{"compound": "triclinic Zr3W(P2O7)4", "space_group": "P1, #1", "method": "r2SCAN meta-GGA", "remark": "the magnetic order is undecided", "highest magnetic moment on any atom [μ_B]": 0.89, "magnetisation μ0M [T]": 0.04, "energy of the lowest non-ferromagnetic order relative to the ferromagnetic state [meV per magnetic atom]": 0.0}
{"compound": "tetragonal CaTiO3", "space_group": "I4/mcm", "system": "(100) surface", "method": "r2SCAN meta-GGA", "surface energy σ [J m-2]": 1.16}
{"compound": "orthorhombic La2Cu2O5", "space_group": "Pbam, #55", "method": "r2SCAN meta-GGA", "highest magnetic moment on any atom [μ_B]": 0.51, "magnetisation μ0M [T]": 0.00, "energy of the lowest non-ferromagnetic order relative to the ferromagnetic state [meV per magnetic atom]": -92}
{"compound": "monoclinic ordered Ag2Sn0.25Ge0.75SeS2", "space_group": "Cm, #8", "method": "r²SCANh", "magnetic moment [μB/atom]": 0.00}
{"compound": "monoclinic Ti2NbC2", "space_group": "C2/c, #15", "method": "r²SCAN, for its lowest face", "surface energy [J m-2]": 2.02, "electron work function [eV]": 3.84}
{"compound": "CsCl-type ZrZn(1 1 0) surface", "method": "r2SCAN meta-GGA", "surface energy σ [J m-2]": 1.86}
{"compound": "orthorhombic Tb(SeO3)Cl", "space_group": "Pnma, #62", "method": "G0W0 from r²SCAN", "remark": "4f levels left out", "calculated G₀W₀ gap [eV]": 7.32}
{"compound": "tetragonal Nb5Si3", "space_group": "I4/mcm, #140", "system": "isolated Au solute atom", "method": "r2SCAN meta-GGA", "Au solution enthalpy [eV]": -0.55, "E_sol(Au) at the solubility limit [eV]": -0.06, "Au-induced volume change per dopant atom [Å3]": 5.2}
{"compound": "orthorhombic BaPdBi", "space_group": "Pnma, #62", "system": "neutral vacancy on the Bi sublattice (VBi), under bismuth-rich conditions", "method": "r2SCAN meta-GGA", "E_f [eV]": 1.45}
{"compound": "tetragonal ZrZn2In(1 1 1) surface", "space_group": "P4/mmm, #123", "method": "RPBE", "hydrogen adsorption energy calculated with the RPBE functional [eV]": -0.47, "NH2 adsorption energy using the revised PBE functional of Hammer, Hansen and Nørskov [eV]": -0.68, "RPBE adsorption energy of H relative to that of NH2 [eV]": 0.20}
{"compound": "pyrite RuS2", "space_group": "Pa-3", "system": "anion: S", "method": "HSE06+D3", "hydrolysis energy (forming H2S) [eV per H₂O]": 1.52}
{"compound": "EuGdPd2P2", "space_group": "P63/mmc", "method": "r2SCAN meta-GGA", "remark": "the magnetic order is undecided", "highest magnetic moment on any atom [μ_B]": 7.04, "magnetisation μ0M [T]": 0.00, "spin polarization ratio at the Fermi energy (absolute value) [%]": 0.00, "energy of the lowest non-ferromagnetic order relative to the ferromagnetic state [meV per magnetic atom]": 0.0}
{"compound": "double perovskite Ba2TmNbO6", "method": "r²SCAN+rVV10", "mean atomic volume [Å^3/atom]": 14.7}
{"compound": "monoclinic Tl2B2Se7", "space_group": "C2/c, #15", "method": "r2SCAN meta-GGA", "calculated density [g cm⁻³]": 5.56, "decomposition energy (negative if stable) [meV/atom]": -7, "cohesion energy [eV/atom]": 3.40}
{"compound": "Pt15MoSe16", "space_group": "Fmm2", "method": "r2SCAN meta-GGA", "remark": "the magnetic order is undecided", "highest magnetic moment on any atom [μ_B]": 2.46, "magnetisation μ0M [T]": 0.00, "energy of the lowest non-ferromagnetic order relative to the ferromagnetic state [meV per magnetic atom]": -2}
{"compound": "rhombohedral Ta2Ru3Sn2", "space_group": "R3m, #160", "method": "r2SCAN meta-GGA", "mean atomic volume [Å^3/atom]": 17.4}
{"compound": "orthorhombic Ge3AsTe4", "space_group": "Imm2, #44", "system": "neutral vacancy on the Ge sublattice (VGe), under germanium-rich conditions", "method": "r²SCAN+rVV10", "E_f [eV]": -0.68}
{"compound": "rhombohedral MgIn2N2", "space_group": "R-3m, #166", "method": "HSE06 hybrid DFT", "E_form [eV/atom]": -0.19}
{"compound": "Ag5Ga", "space_group": "C2/m", "method": "r²SCAN+rVV10", "magnetic moment [μB/atom]": 0.00}
{"compound": "tetragonal ordered Ge0.25Si0.75", "space_group": "P-4m2, #115", "system": "O interstitial (O_{i})", "method": "r2SCAN meta-GGA", "remark": "with the framework broken", "O binding energy (one added atom) [eV]": 2.91}
{"compound": "orthorhombic CdAs2", "space_group": "Pna21, #33", "method": "r²SCAN+rVV10", "magnetic moment [μB/atom]": 0.00}
{"compound": "triclinic AgZn3GaS5", "space_group": "P1, #1", "method": "the study of doping limits (r²SCAN, against HSE06's band edges)", "n-type pinning energy below the CBM [eV]": 0.93, "p-type doping limit above the VBM [eV]": 0.71}
{"compound": "perovskite KMgF3", "space_group": "Pm-3m", "method": "HSE06 hybrid DFT", "magnetic moment [μB/atom]": 0.00}
{"compound": "Rb2HgSnSe4", "space_group": "I-42m", "method": "r²SCAN+rVV10", "shear modulus μ [GPa]": 14, "elastic modulus (E) [GPa]": 35}